Simulation summary

- 4H-SiC, F_i-B_C associate, 4H polytype, charge state +1, point group Cs: HSE06 at r²SCAN's lattice B-F bond distance at the defect site 1.425 angstrom